Relaxed structures from a DFT study of MoCp2Cl2 adsorbed on Mo(110) precovered with 11.4 O per nm²

They can include metastable forms and reference structures, such as a clean host or a free molecule. Learned potentials proposed many of the starting structures, and made any amorphous part.

A slab (C10Cl2H10Mo101O20), relaxed in rev-vdW-DF2 with the first 50 atoms held:
143
Lattice="13.6343 0 0 -4.5448 12.8545 0 0 0 27.5" pbc="T T F"
Mo 0 0 6
Mo 2.727 0 6
Mo 5.454 0 6
Mo 8.181 0 6
Mo 10.907 0 6
Mo -0.909 2.571 6
Mo 1.818 2.571 6
Mo 4.545 2.571 6
Mo 7.272 2.571 6
Mo 9.998 2.571 6
Mo -1.818 5.142 6
Mo 0.909 5.142 6
Mo 3.636 5.142 6
Mo 6.363 5.142 6
Mo 9.089 5.142 6
Mo -2.727 7.713 6
Mo 0 7.713 6
Mo 2.727 7.713 6
Mo 5.454 7.713 6
Mo 8.181 7.713 6
Mo -3.636 10.284 6
Mo -0.909 10.284 6
Mo 1.818 10.284 6
Mo 4.545 10.284 6
Mo 7.272 10.284 6
Mo 0.909 1.286 8.226
Mo 3.636 1.286 8.226
Mo 6.363 1.286 8.226
Mo 9.089 1.286 8.226
Mo 11.816 1.286 8.226
Mo 0 3.856 8.226
Mo 2.727 3.856 8.226
Mo 5.454 3.856 8.226
Mo 8.181 3.856 8.226
Mo 10.907 3.856 8.226
Mo -0.909 6.427 8.226
Mo 1.818 6.427 8.226
Mo 4.545 6.427 8.226
Mo 7.272 6.427 8.226
Mo 9.999 6.427 8.226
Mo -1.818 8.998 8.226
Mo 0.909 8.998 8.226
Mo 3.636 8.998 8.226
Mo 6.363 8.998 8.226
Mo 9.089 8.998 8.226
Mo -2.727 11.569 8.226
Mo 0 11.569 8.226
Mo 2.727 11.569 8.226
Mo 5.454 11.569 8.226
Mo 8.181 11.569 8.226
Mo 1.834 2.534 10.445
Mo 7.293 2.521 10.441
Mo -0.893 2.599 10.427
Mo 3.672 5.047 10.43
Mo -1.805 5.149 10.423
Mo 2.752 7.621 10.445
Mo -2.706 7.72 10.444
Mo 1.848 10.203 10.441
Mo 4.573 10.242 10.44
Mo -3.632 10.297 10.448
Mo 0.006 0.009 10.461
Mo 10.896 0.06 10.465
Mo 4.57 2.484 10.451
Mo 9.967 2.637 10.484
Mo 0.923 5.101 10.46
Mo 6.411 5.095 10.482
Mo 9.083 5.173 10.455
Mo 0.012 7.681 10.456
Mo 5.512 7.675 10.492
Mo 8.171 7.737 10.529
Mo -0.893 10.259 10.454
Mo 7.259 10.328 10.488
Mo -1.806 12.824 10.46
Mo 0.94 12.767 10.45
Mo 3.684 12.83 10.49
Mo 6.445 0.889 12.645
Mo 11.842 1.417 12.597
Mo 0.052 3.888 12.624
Mo 10.993 3.944 12.597
Mo 4.676 6.024 12.636
Mo 1.982 6.316 12.646
Mo 10.176 6.497 12.642
Mo 3.758 8.627 12.639
Mo 8.227 11.702 12.648
Mo 3.712 1.12 12.714
Mo 0.95 1.299 12.694
Mo 5.565 3.459 12.65
Mo 2.792 3.72 12.708
Mo -0.8 6.426 12.697
Mo 1.025 8.854 12.702
Mo -1.711 8.993 12.7
Mo 9.184 9.137 12.678
Mo 2.844 11.17 12.655
Mo 0.098 11.41 12.723
Mo -2.636 11.558 12.707
Mo 8.948 1.688 12.826
Mo 8.111 4.28 12.791
Mo 6.284 9.429 12.836
Mo 5.386 11.951 12.805
Mo 7.149 6.872 12.943
O 7.343 2.613 13.68
O 6.258 5.144 13.718
O 5.352 7.688 13.714
O 4.616 10.295 13.691
O 3.469 12.826 13.72
O 10.411 0.766 13.825
O 8.688 5.887 13.849
O 5.041 0.177 13.919
O 2.239 0.336 13.907
O 13.073 0.481 13.856
O 4.125 2.758 13.893
O 1.308 2.919 13.874
O 3.208 5.337 13.893
O 2.338 7.884 13.898
O -0.425 8.017 13.907
O 10.474 8.113 13.865
O 7.697 8.55 13.928
O 1.439 10.46 13.916
O -1.356 10.599 13.924
O 9.48 10.778 13.877
Cl -0.058 5.26 14.849
Cl 10.654 3.728 15.084
H 12.558 1.765 15.789
H 9.844 6.327 15.794
H -1.414 7.557 15.789
H 1.189 3.112 16.099
C 10.555 6.322 16.618
C -1.825 6.977 16.616
C -0.825 2.361 16.664
C 0.395 3.06 16.843
Mo -1.458 4.613 16.879
C 11.982 2.558 17.82
C -1.158 6.684 17.837
C 10.391 5.624 17.855
H 11.028 2.079 18.017
C 0.341 3.752 18.077
H -0.191 7.073 18.141
H 9.501 5.093 18.178
H 1.128 4.373 18.494
C -2.059 5.889 18.628
C -0.906 3.402 18.706
H -1.199 3.661 19.717
H -1.907 5.616 19.665

A slab (C10Cl2H10Mo101O20), relaxed in rev-vdW-DF2 with the first 50 atoms held:
143
Lattice="13.6343 0 0 -4.5448 12.8545 0 0 0 27.5" pbc="T T F"
Mo 0 0 6
Mo 2.727 0 6
Mo 5.454 0 6
Mo 8.181 0 6
Mo 10.907 0 6
Mo -0.909 2.571 6
Mo 1.818 2.571 6
Mo 4.545 2.571 6
Mo 7.272 2.571 6
Mo 9.998 2.571 6
Mo -1.818 5.142 6
Mo 0.909 5.142 6
Mo 3.636 5.142 6
Mo 6.363 5.142 6
Mo 9.089 5.142 6
Mo -2.727 7.713 6
Mo 0 7.713 6
Mo 2.727 7.713 6
Mo 5.454 7.713 6
Mo 8.181 7.713 6
Mo -3.636 10.284 6
Mo -0.909 10.284 6
Mo 1.818 10.284 6
Mo 4.545 10.284 6
Mo 7.272 10.284 6
Mo 0.909 1.286 8.226
Mo 3.636 1.286 8.226
Mo 6.363 1.286 8.226
Mo 9.089 1.286 8.226
Mo 11.816 1.286 8.226
Mo 0 3.856 8.226
Mo 2.727 3.856 8.226
Mo 5.454 3.856 8.226
Mo 8.181 3.856 8.226
Mo 10.907 3.856 8.226
Mo -0.909 6.427 8.226
Mo 1.818 6.427 8.226
Mo 4.545 6.427 8.226
Mo 7.272 6.427 8.226
Mo 9.999 6.427 8.226
Mo -1.818 8.998 8.226
Mo 0.909 8.998 8.226
Mo 3.636 8.998 8.226
Mo 6.363 8.998 8.226
Mo 9.089 8.998 8.226
Mo -2.727 11.569 8.226
Mo 0 11.569 8.226
Mo 2.727 11.569 8.226
Mo 5.454 11.569 8.226
Mo 8.181 11.569 8.226
Mo -0.887 2.567 10.437
Mo 1.829 2.561 10.448
Mo 10.027 2.557 10.444
Mo -1.791 5.126 10.427
Mo -3.609 10.271 10.437
Mo 4.551 2.559 10.47
Mo 7.287 2.551 10.451
Mo 0.922 5.129 10.461
Mo 3.666 5.121 10.46
Mo 6.408 5.112 10.478
Mo 9.14 5.106 10.459
Mo -2.681 7.691 10.451
Mo 0.012 7.71 10.461
Mo 2.744 7.695 10.466
Mo 5.491 7.685 10.466
Mo 8.231 7.687 10.484
Mo -0.89 10.277 10.456
Mo 1.837 10.28 10.467
Mo 4.571 10.262 10.467
Mo 7.306 10.264 10.462
Mo -4.534 12.845 10.45
Mo -1.811 12.846 10.474
Mo 0.919 12.841 10.471
Mo 3.658 12.839 10.468
Mo 6.397 12.837 10.472
Mo 9.117 1.148 12.631
Mo 11.016 3.752 12.645
Mo 0.04 3.88 12.611
Mo 1.963 6.456 12.633
Mo 9.188 8.895 12.648
Mo -2.656 11.568 12.639
Mo 6.421 1.211 12.716
Mo 11.797 1.192 12.65
Mo 0.89 1.277 12.7
Mo 3.701 1.273 12.708
Mo 8.302 3.706 12.713
Mo 5.555 3.767 12.708
Mo 2.773 3.864 12.712
Mo 7.413 6.29 12.718
Mo 10.2 6.292 12.675
Mo -0.802 6.428 12.695
Mo 4.686 6.364 12.713
Mo 3.753 8.938 12.716
Mo 6.474 8.885 12.708
Mo -1.766 9.011 12.716
Mo 1 8.989 12.704
Mo 5.531 11.415 12.719
Mo 8.309 11.443 12.715
Mo 0.081 11.544 12.719
Mo 2.803 11.482 12.719
O 2.226 0.333 13.847
O 10.435 0.265 13.842
O 1.307 2.927 13.832
O 4.998 0.327 13.911
O 7.755 0.286 13.884
O 13.131 0.282 13.865
O 6.911 2.85 13.902
O 4.088 2.928 13.896
O 8.828 5.329 13.868
O 5.992 5.418 13.894
O 3.197 5.504 13.874
O 7.834 7.945 13.854
O 2.305 8.036 13.883
O 5.065 7.994 13.906
O 10.495 7.959 13.862
O -0.432 8.053 13.883
O 6.913 10.524 13.89
O -1.41 10.642 13.888
O 1.379 10.612 13.919
O 4.124 10.564 13.923
Cl -0.032 5.268 14.854
Cl 10.965 3.284 15.099
H -0.425 1.705 15.743
H -1.802 7.291 15.745
H 9.696 5.681 15.876
H 1.591 3.404 16.169
C -0.292 2.312 16.636
C -2.069 6.664 16.594
C 10.432 5.818 16.667
C 0.792 3.196 16.877
Mo -1.293 4.416 16.877
C 12.463 2.334 17.771
C -1.308 6.519 17.789
H 11.592 1.702 17.919
C 10.447 5.132 17.918
H -0.408 7.073 18.041
C 0.591 3.823 18.127
H 9.677 4.461 18.288
H 1.248 4.556 18.586
C 11.605 5.606 18.632
C -0.603 3.258 18.702
H -0.973 3.442 19.703
H -1.782 5.381 19.662

A slab (C10Cl2H10Mo101O20), relaxed in rev-vdW-DF2 with the first 50 atoms held:
143
Lattice="13.6343 0 0 -4.5448 12.8545 0 0 0 27.5" pbc="T T F"
Mo 0 0 6
Mo 2.727 0 6
Mo 5.454 0 6
Mo 8.181 0 6
Mo 10.907 0 6
Mo -0.909 2.571 6
Mo 1.818 2.571 6
Mo 4.545 2.571 6
Mo 7.272 2.571 6
Mo 9.998 2.571 6
Mo -1.818 5.142 6
Mo 0.909 5.142 6
Mo 3.636 5.142 6
Mo 6.363 5.142 6
Mo 9.089 5.142 6
Mo -2.727 7.713 6
Mo 0 7.713 6
Mo 2.727 7.713 6
Mo 5.454 7.713 6
Mo 8.181 7.713 6
Mo -3.636 10.284 6
Mo -0.909 10.284 6
Mo 1.818 10.284 6
Mo 4.545 10.284 6
Mo 7.272 10.284 6
Mo 0.909 1.286 8.226
Mo 3.636 1.286 8.226
Mo 6.363 1.286 8.226
Mo 9.089 1.286 8.226
Mo 11.816 1.286 8.226
Mo 0 3.856 8.226
Mo 2.727 3.856 8.226
Mo 5.454 3.856 8.226
Mo 8.181 3.856 8.226
Mo 10.907 3.856 8.226
Mo -0.909 6.427 8.226
Mo 1.818 6.427 8.226
Mo 4.545 6.427 8.226
Mo 7.272 6.427 8.226
Mo 9.999 6.427 8.226
Mo -1.818 8.998 8.226
Mo 0.909 8.998 8.226
Mo 3.636 8.998 8.226
Mo 6.363 8.998 8.226
Mo 9.089 8.998 8.226
Mo -2.727 11.569 8.226
Mo 0 11.569 8.226
Mo 2.727 11.569 8.226
Mo 5.454 11.569 8.226
Mo 8.181 11.569 8.226
Mo 0.015 0.033 10.43
Mo 7.284 2.518 10.443
Mo 1.823 2.581 10.442
Mo -1.818 5.146 10.433
Mo 9.132 5.118 10.428
Mo -2.702 7.729 10.441
Mo -0.898 10.295 10.45
Mo 2.738 0.005 10.465
Mo 4.545 2.547 10.461
Mo -0.911 2.598 10.457
Mo 10.022 2.566 10.456
Mo 0.906 5.138 10.471
Mo 3.656 5.111 10.455
Mo 6.4 5.078 10.463
Mo 5.482 7.647 10.458
Mo 0.011 7.716 10.457
Mo 2.742 7.685 10.464
Mo 8.227 7.684 10.507
Mo 4.599 10.236 10.475
Mo 7.328 10.243 10.457
Mo -3.629 10.285 10.462
Mo 1.845 10.267 10.469
Mo 0.927 12.828 10.464
Mo 3.681 12.804 10.47
Mo 6.413 12.836 10.489
Mo 9.133 1.067 12.629
Mo 0.015 3.935 12.608
Mo 1.951 6.448 12.642
Mo 10.214 6.533 12.646
Mo -2.635 11.658 12.642
Mo 6.421 1.139 12.709
Mo 3.715 1.271 12.71
Mo 11.79 1.331 12.697
Mo 0.93 1.372 12.685
Mo 8.205 3.544 12.677
Mo 5.524 3.721 12.71
Mo 2.762 3.856 12.708
Mo 10.863 3.884 12.655
Mo 7.442 6.111 12.704
Mo 4.66 6.285 12.719
Mo -0.849 6.493 12.682
Mo 6.4 8.648 12.665
Mo 3.741 8.898 12.732
Mo 0.992 8.989 12.705
Mo -1.757 9.087 12.664
Mo 5.651 11.303 12.706
Mo 2.842 11.433 12.724
Mo 0.102 11.541 12.722
Mo 8.412 11.725 12.652
Mo 8.962 9.182 12.882
O 9.14 5.093 13.686
O 7.346 10.288 13.682
O 10.48 0.195 13.811
O 7.773 7.753 13.843
O 10.397 8.17 13.816
O 7.777 0.226 13.885
O 4.998 0.312 13.926
O 2.233 0.401 13.863
O 13.149 0.442 13.907
O 6.866 2.776 13.92
O 4.067 2.909 13.91
O 1.286 2.996 13.855
O 5.978 5.344 13.904
O 3.164 5.484 13.898
O 5.011 7.903 13.937
O 2.28 8.02 13.894
O -0.484 8.102 13.873
O 4.199 10.517 13.908
O 1.398 10.607 13.926
O -1.422 10.702 13.889
Cl -0.037 5.337 14.829
Cl 11.17 3.114 15.064
H 9.79 5.481 15.703
H -0.159 1.703 15.81
H -1.842 7.272 15.798
H 1.719 3.572 16.113
C 10.448 5.653 16.554
C -2.13 6.596 16.601
C -0.054 2.352 16.677
C 0.955 3.333 16.849
Mo -1.22 4.387 16.863
C 12.723 2.357 17.827
C 10.413 4.926 17.785
C -1.457 6.461 17.844
H 11.913 1.663 18.026
C 0.728 4.004 18.074
H 9.665 4.193 18.073
H -0.62 7.065 18.183
H 1.339 4.803 18.486
C 11.469 5.461 18.599
C -0.399 3.367 18.706
H 11.649 5.221 19.64
H -0.749 3.558 19.713

A slab (C10Cl2H10Mo101O20), relaxed in rev-vdW-DF2 with the first 50 atoms held:
143
Lattice="13.6343 0 0 -4.5448 12.8545 0 0 0 27.5" pbc="T T F"
Mo 0 0 6
Mo 2.727 0 6
Mo 5.454 0 6
Mo 8.181 0 6
Mo 10.907 0 6
Mo -0.909 2.571 6
Mo 1.818 2.571 6
Mo 4.545 2.571 6
Mo 7.272 2.571 6
Mo 9.998 2.571 6
Mo -1.818 5.142 6
Mo 0.909 5.142 6
Mo 3.636 5.142 6
Mo 6.363 5.142 6
Mo 9.089 5.142 6
Mo -2.727 7.713 6
Mo 0 7.713 6
Mo 2.727 7.713 6
Mo 5.454 7.713 6
Mo 8.181 7.713 6
Mo -3.636 10.284 6
Mo -0.909 10.284 6
Mo 1.818 10.284 6
Mo 4.545 10.284 6
Mo 7.272 10.284 6
Mo 0.909 1.286 8.226
Mo 3.636 1.286 8.226
Mo 6.363 1.286 8.226
Mo 9.089 1.286 8.226
Mo 11.816 1.286 8.226
Mo 0 3.856 8.226
Mo 2.727 3.856 8.226
Mo 5.454 3.856 8.226
Mo 8.181 3.856 8.226
Mo 10.907 3.856 8.226
Mo -0.909 6.427 8.226
Mo 1.818 6.427 8.226
Mo 4.545 6.427 8.226
Mo 7.272 6.427 8.226
Mo 9.999 6.427 8.226
Mo -1.818 8.998 8.226
Mo 0.909 8.998 8.226
Mo 3.636 8.998 8.226
Mo 6.363 8.998 8.226
Mo 9.089 8.998 8.226
Mo -2.727 11.569 8.226
Mo 0 11.569 8.226
Mo 2.727 11.569 8.226
Mo 5.454 11.569 8.226
Mo 8.181 11.569 8.226
Mo 7.238 2.594 10.443
Mo 12.693 2.596 10.431
Mo 11.796 5.149 10.442
Mo 0.89 5.155 10.439
Mo 3.625 5.163 10.445
Mo 6.353 5.16 10.443
Mo 9.077 5.151 10.434
Mo 2.68 0.034 10.477
Mo 5.413 0.025 10.467
Mo 8.155 0.019 10.465
Mo 10.882 0.014 10.461
Mo 13.585 0.023 10.454
Mo 1.769 2.609 10.453
Mo 4.505 2.608 10.482
Mo 9.972 2.596 10.472
Mo -0.019 7.72 10.467
Mo 2.718 7.723 10.47
Mo 5.444 7.724 10.462
Mo 8.171 7.716 10.475
Mo 10.897 7.722 10.463
Mo -0.937 10.303 10.474
Mo 1.795 10.299 10.469
Mo 4.527 10.29 10.466
Mo 7.25 10.288 10.465
Mo 9.978 10.296 10.466
Mo 8.908 1.279 12.633
Mo 10.851 3.845 12.612
Mo -0.114 3.945 12.647
Mo 1.832 6.543 12.632
Mo 7.263 6.493 12.637
Mo 6.21 1.331 12.703
Mo 11.684 1.324 12.71
Mo 0.695 1.389 12.665
Mo 3.445 1.361 12.713
Mo 5.359 3.904 12.651
Mo 8.073 3.892 12.689
Mo 2.592 3.993 12.697
Mo -0.868 6.508 12.656
Mo 4.565 6.457 12.732
Mo 10.035 6.457 12.704
Mo -1.881 9.092 12.713
Mo 0.859 9.112 12.718
Mo 3.587 9.074 12.719
Mo 6.31 9.06 12.721
Mo 9.047 9.068 12.715
Mo 2.603 11.62 12.717
Mo 5.342 11.603 12.702
Mo 8.063 11.62 12.699
Mo -2.86 11.666 12.71
Mo -0.123 11.663 12.717
O 4.892 2.304 13.849
O 9.526 4.796 13.811
O 8.674 7.376 13.847
O 7.664 2.278 13.86
O 2.061 2.367 13.857
O 4.038 4.818 13.874
O -2.182 7.372 13.886
O 0.519 7.409 13.856
O 3.209 7.403 13.874
O 5.98 7.372 13.89
O -3.186 10.01 13.907
O -0.466 10.018 13.903
O 2.267 9.995 13.92
O 4.996 9.974 13.918
O 7.729 9.993 13.906
O -4.188 12.636 13.887
O -1.453 12.604 13.9
O 1.29 12.563 13.906
O 4.04 12.56 13.881
O 6.748 12.56 13.892
Cl 10.929 2.492 14.872
Cl -0.027 4.418 15.098
H 1.099 1.904 15.743
H 12.534 0.366 15.827
H -2.037 6.173 15.903
H 9.495 4.556 16.048
C 12.891 1.006 16.633
C 0.416 1.818 16.587
C 11.378 5.509 16.738
C 10.245 4.663 16.828
Mo 12.239 3.306 16.889
C 0.53 2.539 17.817
C 12.234 1.222 17.874
C -1.454 5.337 17.912
C 10.322 3.92 18.034
H 1.357 3.182 18.105
H 11.332 0.719 18.212
H -0.565 5.906 18.168
H 9.587 3.206 18.392
C -0.582 2.132 18.63
C 11.497 4.375 18.731
H -0.729 2.391 19.671
H 11.769 4.109 19.745

A slab (C10Cl2H10Mo101O20, net moment 0.8 μB), relaxed in rev-vdW-DF2 with the first 50 atoms held:
143
Lattice="13.6343 0 0 -4.5448 12.8545 0 0 0 27.5" pbc="T T F"
Mo 0 0 6
Mo 2.727 0 6
Mo 5.454 0 6
Mo 8.181 0 6
Mo 10.907 0 6
Mo -0.909 2.571 6
Mo 1.818 2.571 6
Mo 4.545 2.571 6
Mo 7.272 2.571 6
Mo 9.998 2.571 6
Mo -1.818 5.142 6
Mo 0.909 5.142 6
Mo 3.636 5.142 6
Mo 6.363 5.142 6
Mo 9.089 5.142 6
Mo -2.727 7.713 6
Mo 0 7.713 6
Mo 2.727 7.713 6
Mo 5.454 7.713 6
Mo 8.181 7.713 6
Mo -3.636 10.284 6
Mo -0.909 10.284 6
Mo 1.818 10.284 6
Mo 4.545 10.284 6
Mo 7.272 10.284 6
Mo 0.909 1.286 8.226
Mo 3.636 1.286 8.226
Mo 6.363 1.286 8.226
Mo 9.089 1.286 8.226
Mo 11.816 1.286 8.226
Mo 0 3.856 8.226
Mo 2.727 3.856 8.226
Mo 5.454 3.856 8.226
Mo 8.181 3.856 8.226
Mo 10.907 3.856 8.226
Mo -0.909 6.427 8.226
Mo 1.818 6.427 8.226
Mo 4.545 6.427 8.226
Mo 7.272 6.427 8.226
Mo 9.999 6.427 8.226
Mo -1.818 8.998 8.226
Mo 0.909 8.998 8.226
Mo 3.636 8.998 8.226
Mo 6.363 8.998 8.226
Mo 9.089 8.998 8.226
Mo -2.727 11.569 8.226
Mo 0 11.569 8.226
Mo 2.727 11.569 8.226
Mo 5.454 11.569 8.226
Mo 8.181 11.569 8.226
Mo 2.724 0.046 10.431
Mo 1.818 2.614 10.445
Mo -1.795 5.132 10.436
Mo -0.007 7.755 10.432
Mo -3.59 10.258 10.449
Mo -0.915 10.331 10.432
Mo -4.486 12.815 10.437
Mo 5.451 0.001 10.485
Mo 7.285 2.527 10.459
Mo 10.035 2.484 10.451
Mo -0.857 2.551 10.481
Mo 4.549 2.583 10.469
Mo 6.376 5.107 10.456
Mo 9.12 5.061 10.452
Mo 0.894 5.172 10.473
Mo 3.634 5.157 10.459
Mo 8.222 7.63 10.468
Mo -2.686 7.696 10.456
Mo 2.72 7.712 10.484
Mo 5.475 7.678 10.466
Mo 4.567 10.244 10.474
Mo 7.315 10.206 10.464
Mo 1.816 10.284 10.482
Mo 3.656 12.811 10.468
Mo 6.428 12.775 10.477
Mo 12.016 0.963 12.638
Mo 9.21 1.088 12.718
Mo 6.477 1.265 12.729
Mo 3.699 1.43 12.653
Mo 1.03 1.528 12.704
Mo 10.964 3.445 12.668
Mo 8.274 3.658 12.713
Mo 5.546 3.837 12.709
Mo 2.76 4.022 12.697
Mo -0.081 4.077 12.681
Mo 10.107 5.993 12.681
Mo 7.388 6.23 12.714
Mo 4.633 6.401 12.708
Mo 1.815 6.603 12.674
Mo -0.918 6.668 12.664
Mo 9.227 8.565 12.693
Mo 6.491 8.81 12.728
Mo 3.741 8.986 12.719
Mo -1.808 9.245 12.658
Mo 0.894 9.17 12.671
Mo 8.338 11.135 12.662
Mo 5.6 11.4 12.737
Mo 2.843 11.553 12.722
Mo 0.003 11.727 12.671
Mo -2.717 11.834 12.668
O -4.491 12.843 13.639
O -1.695 4.997 13.661
O -2.593 7.613 13.656
O -3.517 10.211 13.654
O 10.617 0.192 13.875
O 7.763 0.315 13.942
O 4.957 0.457 13.876
O 9.614 2.71 13.929
O 6.83 2.886 13.941
O 4.046 3.019 13.889
O 1.238 3.157 13.857
O 8.7 5.275 13.939
O 5.914 5.458 13.937
O 3.103 5.657 13.904
O 7.812 7.841 13.94
O 5.022 8.026 13.924
O 2.201 8.206 13.863
O 6.927 10.428 13.923
O 4.139 10.607 13.926
O 1.309 10.761 13.861
H 7.535 4.837 15.836
H 4.205 6.07 15.848
H 5.014 3.853 15.874
H 6.726 7.056 15.854
C 5.728 3.806 16.692
C 7.066 4.325 16.672
C 4.684 6.589 16.676
C 6.021 7.11 16.679
C 5.519 3.183 17.943
C 7.673 4.019 17.91
C 4.088 6.902 17.918
C 6.241 7.742 17.922
H 8.677 4.297 18.215
H 3.089 6.623 18.236
H 7.165 8.213 18.243
H 4.598 2.716 18.277
Mo 5.884 5.464 18.383
C 6.709 3.341 18.719
C 5.06 7.588 18.712
H 6.849 3.019 19.746
H 4.93 7.917 19.738
Cl 4.355 4.881 20.141
Cl 7.434 6.06 20.118

A slab (C10Cl2H10Mo101O20), relaxed in rev-vdW-DF2 with the first 50 atoms held:
143
Lattice="13.6343 0 0 -4.5448 12.8545 0 0 0 27.5" pbc="T T F"
Mo 0 0 6
Mo 2.727 0 6
Mo 5.454 0 6
Mo 8.181 0 6
Mo 10.907 0 6
Mo -0.909 2.571 6
Mo 1.818 2.571 6
Mo 4.545 2.571 6
Mo 7.272 2.571 6
Mo 9.998 2.571 6
Mo -1.818 5.142 6
Mo 0.909 5.142 6
Mo 3.636 5.142 6
Mo 6.363 5.142 6
Mo 9.089 5.142 6
Mo -2.727 7.713 6
Mo 0 7.713 6
Mo 2.727 7.713 6
Mo 5.454 7.713 6
Mo 8.181 7.713 6
Mo -3.636 10.284 6
Mo -0.909 10.284 6
Mo 1.818 10.284 6
Mo 4.545 10.284 6
Mo 7.272 10.284 6
Mo 0.909 1.286 8.226
Mo 3.636 1.286 8.226
Mo 6.363 1.286 8.226
Mo 9.089 1.286 8.226
Mo 11.816 1.286 8.226
Mo 0 3.856 8.226
Mo 2.727 3.856 8.226
Mo 5.454 3.856 8.226
Mo 8.181 3.856 8.226
Mo 10.907 3.856 8.226
Mo -0.909 6.427 8.226
Mo 1.818 6.427 8.226
Mo 4.545 6.427 8.226
Mo 7.272 6.427 8.226
Mo 9.999 6.427 8.226
Mo -1.818 8.998 8.226
Mo 0.909 8.998 8.226
Mo 3.636 8.998 8.226
Mo 6.363 8.998 8.226
Mo 9.089 8.998 8.226
Mo -2.727 11.569 8.226
Mo 0 11.569 8.226
Mo 2.727 11.569 8.226
Mo 5.454 11.569 8.226
Mo 8.181 11.569 8.226
Mo 13.615 0.029 10.434
Mo 7.24 2.537 10.426
Mo 1.78 2.596 10.449
Mo 4.505 2.565 10.438
Mo 9.955 2.599 10.429
Mo 3.615 5.13 10.444
Mo 9.05 5.175 10.44
Mo 5.469 7.685 10.423
Mo 1.818 10.3 10.441
Mo 7.25 10.284 10.432
Mo 3.633 12.841 10.445
Mo 0.899 12.852 10.444
Mo 2.7 0.011 10.46
Mo 10.884 0.005 10.453
Mo 12.674 2.614 10.469
Mo 6.365 5.142 10.484
Mo 0.871 5.17 10.456
Mo 11.752 5.208 10.467
Mo 2.725 7.722 10.452
Mo -0.025 7.761 10.459
Mo 10.879 7.774 10.535
Mo -0.924 10.315 10.47
Mo 4.552 10.28 10.451
Mo 9.968 10.314 10.506
Mo 8.187 7.73 10.55
Mo 11.746 1.488 12.611
Mo 7.929 3.652 12.618
Mo 10.69 4.052 12.619
Mo 4.442 6.366 12.623
Mo 3.583 8.957 12.626
Mo 6.251 1.261 12.67
Mo 9.076 1.26 12.705
Mo 0.806 1.426 12.695
Mo 3.532 1.358 12.7
Mo 5.284 3.794 12.698
Mo 2.579 3.907 12.698
Mo -0.154 4.014 12.707
Mo 1.736 6.475 12.687
Mo -0.945 6.605 12.703
Mo 6.231 8.877 12.67
Mo 0.875 9.085 12.676
Mo 8.973 9.199 12.693
Mo 2.72 11.554 12.691
Mo 5.471 11.583 12.668
Mo -2.783 11.738 12.736
Mo -0.037 11.678 12.685
Mo 8.132 11.726 12.656
Mo -1.823 9.262 12.828
Mo 7.421 6.194 12.869
Mo 10.085 6.793 12.996
O 9.086 5.136 13.549
O 5.963 7.103 13.742
O 10.42 2.356 13.815
O -1.524 4.963 13.836
O 3.213 7.357 13.847
O 4.11 12.525 13.828
O 7.704 2.11 13.886
O 4.948 2.183 13.904
O 2.211 2.293 13.9
O -0.533 2.357 13.862
O 6.696 4.589 13.905
O 4.013 4.768 13.876
O 1.282 4.861 13.895
O 0.48 7.453 13.88
O 2.371 9.905 13.867
O -0.289 10.062 13.917
O 1.408 12.483 13.887
O -1.351 12.604 13.904
O -4.146 12.676 13.895
O -2.074 7.636 13.994
C 7.877 10.501 14.521
C 6.793 11.556 14.673
H 7.633 8.215 14.792
C 7.169 9.215 14.78
C 5.768 9.451 14.998
Cl -2.641 10.205 15.018
C 5.576 10.856 14.998
H 8.761 10.91 15.218
H 7.019 12.512 15.154
H 5.063 8.725 15.403
H 4.712 11.338 15.448
Cl 9.373 6.962 15.547
Mo 9.007 9.331 16.097
H 6.958 10.778 17.593
H -4.145 11.834 17.607
C 7.885 10.23 17.75
C 9.22 10.792 17.763
C 7.996 8.833 18.082
C 10.127 9.731 18.101
H 7.178 8.12 18.16
H -2.424 9.812 18.152
C 9.376 8.549 18.297
H 9.794 7.566 18.499
